First-principles data

Task: estimate the PBEsol on HSE06 geometries result for the lanthanum-lanthanum pair (La(Zr)–La(Hf)) in ordered Hf0.5Zr0.5O2 (Pc) (polar o-phase, (001) planes stacked Hf/Zr/Hf/Zr, q = -1, spin state S = 1/2, local symmetry ~C1) (remark: this charge is never the stable one; the defect's images may have set the spin's place).
Answer: net spin magnetization summed over all Hf sites -0.02 electrons, net spin magnetization summed over all La sites 0.01 electrons, net spin magnetization summed over all O sites 1.01 electrons and net spin magnetization summed over all Zr sites -0.01 electrons